First-principles data

diamond (Fd-3m) with As on 0.781% of the C sites (1.4×10²¹ cm⁻³), periodic array of neutral dopants, at the undoped r2SCAN lattice, no spin-orbit coupling by HSE06 on r2SCAN geometries (remark: not checked against measurements) -> no. of mobile electrons per dopant atom 1, calculated intrinsic band gap of the host material 5.295 eV
CoCl adsorbed on Si-terminated CoSi<sub>2</sub>(111) precovered with 10.8 H per nm², supercell area of 1.12 nm² by RPBE//rev-vdW-DF2 (remark: the same calculation in rev-vdW-DF2 missed its lab check on clean surfaces) -> formation energy relative to Co(s), HCl(g) and H<sub>2</sub>(g) -0.83 eV, ΔΔE_ads vs. clean surface (positive = weaker binding) 0.11 eV